Calculated properties

Q: What does HISS give for the oxygen vacancy with 2 neighboring O replaced by 2 N near the interface between amorphous SiO2 and amorphous InGaZnO4 (model 2) (0.4 Å into the amorphous SiO2 from interface 1) (remark: one site in one model; one charge is only metastable; includes a wider rearrangement of the stack; its depth differs with its charge; the same calculation in HSE06 missed its lab check)?
A: The transition level above valence band of amorphous InGaZnO4 (0/-2) is 4.45 eV.